Q: What does PBEsol on HSE06 geometries give for the Ca$_{Ga}$–B$_{Ga}$ center in wurtzite GaN [P6$_{3}$mc] (charge 0, spin 1/2, about Cs symmetry, nucleus: N with 4 Ga at 1.94 to 1.95 Å, 2.99 Å from the atom with the most spin, mean of 2 alike) (remark: the sign means little, as η is near 1)?
A: The quadrupole coupling eQVzz/h of ¹⁴N is -0.12 MHz.

Q: What does r2SCAN on HSE06 geometries give for Co on Al's site in wurtzite AlN [P63mc] (charge -2, spin 1, about C1 symmetry, nucleus: N with 3 Al at 1.81 to 1.82 Å and 1 Co at 2.11 Å, 2.11 Å from the atom with the most spin) (remark: the sign means little, as η is near 1)?
A: The quadrupole coupling eQVzz/h of ¹⁴N is -0.42 MHz.

Q: What does DD-PBE0 on HSE06 geometries give for the Mg$_{B}$–Mg$_{B}$ center in cubic BN (charge 0, spin 1, about C2v symmetry, nucleus: N with 2 B at 1.46 to 1.47 Å and 2 Mg at 1.86 Å, with the most spin) (remark: probably depends on the cell's size; the sign means little, as η is near 1)?
A: The quadrupole coupling eQVzz/h of ¹⁴N is -3.18 MHz.

Q: What does r2SCAN on HSE06 geometries give for Cl on O's site next to N on O's site in monoclinic ZrO2 [P21/c] (charge -1, spin 1/2, on the O site with 4 Zr at a mean 2.21 Å and the O site with 3 Zr at a mean 2.09 Å, about C1 symmetry, nucleus: N with 4 Zr at 2.13 to 2.24 Å, part of the defect, 4.81 Å from the atom with the most spin)?
A: The quadrupole coupling eQVzz/h of ¹⁴N is -0.77 MHz and the net spin on the atom (in its Voronoi cell) is 0.000 electrons.

Q: What does r2SCAN on HSE06 geometries give for the N$_{O}$–F$_{O}$ center in anatase TiO$_{2}$ (charge +1, spin 1/2, about Cs symmetry, nucleus: N with 3 Ti at 2.00 to 2.05 Å, part of the defect and with the most spin) (remark: this charge is never the stable one)?
A: The quadrupole coupling eQVzz/h of ¹⁴N is 5.56 MHz and the net spin on the atom (in its Voronoi cell) is 0.831 electrons.

Q: What does r2SCAN on HSE06 geometries give for Re$_{Si}$ in beta-Si$_{3}$N$_{4}$ (charge +2, spin 1/2, about Cs symmetry, nucleus: N with 2 Si at 1.79 Å and 1 Re at 1.87 Å, 1.87 Å from the atom with the most spin)?
A: The quadrupole coupling eQVzz/h of ¹⁴N is -1.56 MHz and the net spin on the atom (in its Voronoi cell) is 0.162 electrons.

Q: What does r2SCAN on HSE06 geometries give for the N$_{O}$–In$_{Hf}$ center in monoclinic HfO$_{2}$ [P2$_{1}$/c] (charge -1, spin 1/2, on the O site with 3 Hf at a mean 2.08 Å, about C1 symmetry, nucleus: N with 2 Hf at 2.10 to 2.16 Å and 1 In at 2.11 Å, part of the defect and with the most spin) (remark: this charge is never the stable one)?
A: The quadrupole coupling eQVzz/h of ¹⁴N is 6.01 MHz and the net spin on the atom (in its Voronoi cell) is 0.865 electrons.

Task: estimate the r2SCAN on HSE06 geometries result for N on O's site next to Na on Mg's site in MgO [Fm-3m] (charge +1, spin 1/2, about Cs symmetry, nucleus: N with 1 O at 1.46 Å, 4 Mg at 1.96 to 2.38 Å and 1 Na at 2.70 Å, part of the defect and with the most spin) (remark: this charge is never the stable one).
Answer: quadrupole coupling eQVzz/h of ¹⁴N -9.08 MHz and net spin on the atom (in its Voronoi cell) 0.715 electrons

Task: estimate the r2SCAN on HSE06 geometries result for N on P's site next to O on P's site in zinc-blende GaP [F-43m] (charge 0, spin 1/2, about Cs symmetry, nucleus: N with 4 Ga at 2.02 to 2.05 Å, part of the defect, 2.05 Å from the atom with the most spin).
Answer: quadrupole coupling eQVzz/h of ¹⁴N -0.35 MHz and net spin on the atom (in its Voronoi cell) 0.080 electrons

Q: What does r2SCAN on HSE06 geometries give for the N$_{O}$–N$_{O}$ center in sinoite (Si$_{2}$N$_{2}$O) (charge -1, spin 1/2, about Cs symmetry, nucleus: N with 3 Si at 1.72 to 1.73 Å, 2.65 Å from the atom with the most spin, mean of 2 alike) (remark: this charge is never the stable one)?
A: The quadrupole coupling eQVzz/h of ¹⁴N is -1.78 MHz and the net spin on the atom (in its Voronoi cell) is 0.057 electrons.